Calculations on a neutral Tl-site vacancy in Tl<sub>2</sub>SeBr<sub>6</sub> (I4/m, tetragonal) (36 atoms per supercell, pure elements as reference) with GGA-PBEsol yield a defect formation energy of 2.50 eV.
With HSE06+D3(BJ), we obtain for a neutral S-site vacancy (next to 2 Cu and 1 S) in silver copper sulfide (AgCuS<sub>6</sub>) (P-1, triclinic) (32-atom simulation cell) a mean density of states in a window of roughly ±0.4 eV centred on E<sub>F</sub> of 0.260 states/eV per atom.
With HSE12s+SOC, we obtain for the (001) face of tantalum copper germanide (TaCuGe) (Pnma, orthorhombic) (film thickness 11.1 Å) (remark: doubtful: it includes the strain energy of another functional's geometry) a specific surface energy of 2.17 J m⁻².
Calculations on the (001) surface of MgYGe (I4/mmm) (15.1 Å film) with GGA-PBEsol yield an electron work function of 3.04 eV.
Calculations on CsRbAg6TeS3 (Cm) with HSE06 yield a formation energy from the elements of -0.51 eV/atom.
With AM05, we obtain for B on the Al site in Zr<sub>5</sub>AlSn<sub>3</sub> intermetallic (P6<sub>3</sub>/mcm, hexagonal) (substituted fraction x = 1/4) (remark: doubtful: it includes the strain energy of another functional's geometry) a substitution energy E<sub>sub</sub> of -0.27 eV.
With r²SCAN+rVV10, we obtain for the (110) face of Zr<sub>3</sub>Fe<sub>2</sub>Rh intermetallic (P4/mmm, tetragonal) (film thickness 9.0 Å) an electron work function of 4.08 eV.
With HSE06, we obtain for the (11-20) face of Ca<sub>4</sub>PdAu<sub>2</sub>Ag intermetallic (R-3m, rhombohedral) (film thickness 12.6 Å) a mean density of states in a window of roughly ±0.2 eV centred on E<sub>F</sub> of 0.461 states/eV per atom.
With HSE12, we obtain for Ti substituting for Mo in Mo2Ga2C (P63/mmc) (1 in 16) a mean density of states in a window of roughly ±0.4 eV centred on E<sub>F</sub> of 0.293 states/eV per atom.
Calculations on the (11-20) face of beryllium zinc sulfide (BeZn<sub>4</sub>S<sub>5</sub>) (R3m, rhombohedral) (film thickness 3.7 Å) with HISS (remark: doubtful: it includes the strain energy of another functional's geometry) yield a specific surface energy of 0.38 J m⁻².
With r²SCAN+D3(BJ)-ATM, we obtain for a neutral Se vacancy (site 4 of 4) in ZnIn3AsSe4 (P1) (36-atom cell, from the pure elements) (remark: doubtful: it includes the strain energy of another functional's geometry) a defect formation energy of 2.40 eV.
Calculations on the (100) face of Ru<sub>2</sub>CuAl<sub>3</sub> intermetallic (P4/nmm, tetragonal) (film thickness 8.5 Å) with SevenNet-l3i5 (machine-learned potential) yield a specific surface energy of 1.80 J m⁻².
With GGA-PBEsol, we obtain for Al on the Cu site in lithium copper rhodium oxide (Li<sub>2</sub>CuRhO<sub>4</sub>) (P2/m, monoclinic) (substituted fraction x = 1/4) a mean density of states in a window of roughly ±0.4 eV centred on E<sub>F</sub> of 0.413 states/eV per atom, a spin polarization ratio near the Fermi energy of -1.99 %, a net spin magnetisation per cell of 2.478 μ_B and a maximum site-projected spin moment of 0.316 μ_B.
Calculations on the (0001) face of Ca<sub>3</sub>Sn intermetallic (P6<sub>3</sub>/mmc, hexagonal) (film thickness 8.3 Å) with r²SCAN+D3(BJ) (remark: doubtful) yield an electron work function of 3.00 eV.
With PET-OMat-S (machine-learned potential), we obtain for the (0001) face of CoAl<sub>3</sub> intermetallic (P6<sub>3</sub>/mmc, hexagonal) (film thickness 11.2 Å) a specific surface energy of 1.29 J m⁻².
With BLYP, we obtain for Si on the Ga site (site 2 of 2) in indium gallium aluminum antimonide (InGa<sub>2</sub>Al<sub>3</sub>Sb<sub>6</sub>) (Cm, monoclinic) (substituted fraction x = 1/6) (remark: doubtful: it includes the strain energy of another functional's geometry) a substitution energy E<sub>sub</sub> of 1.02 eV.
With HSE06, we obtain for strontium vanadium oxide (Sr<sub>5</sub>V<sub>4</sub>O<sub>15</sub>) (P-3m1, trigonal) a theoretical E<sub>gap</sub> of 2.73 eV.
With LDA, we obtain for AlGa<sub>3</sub>P<sub>2</sub>As<sub>2</sub> (P-1, triclinic) a harmonic mean of the directional hole effective masses of 0.195 mₑ.
Calculations on AgInSSe (I212121) with B3LYP yield a theoretical maximum gap around the Fermi energy of 1.407 eV and a theoretical E<sub>gap</sub> (HOMO-LUMO) of 1.407 eV.
Calculations on the (100) surface of HfTaSi (P4/nmm) (9.5 Å film) with GGA-PBEsol yield a specific surface energy of 2.68 J m⁻².
Calculations on Nb on the W site (site 2 of 2) in tungsten molybdenum vanadium selenide (W<sub>2</sub>MoVSe<sub>8</sub>) (Pmm2, orthorhombic) (substituted fraction x = 1/4) with r²SCAN+rVV10 yield a substitution energy E<sub>sub</sub> of -1.01 eV.
Calculations on the neutral Cl self-interstitial in La<sub>2</sub>H<sub>2</sub>Cl<sub>3</sub>I (P3m1, trigonal) (32-atom simulation cell) with r²SCAN+rVV10 yield a net spin magnetisation per cell of 1 μ_B and a maximum site-projected spin moment of 0.413 μ_B.
Calculations on a neutral interstitial Li atom in rubidium metaarsenite (Pbcm, orthorhombic) (32 atoms per supercell, pure elements as reference) with GGA-PBEsol yield a defect formation energy of 0.89 eV.
Calculations on lanthanum iron aluminum silicide (La<sub>3</sub>FeAl<sub>3</sub>Si<sub>2</sub>) (P31m, trigonal) with WC yield a mean density of states in a window of roughly ±0.4 eV centred on E<sub>F</sub> of 0.595 states/eV per atom.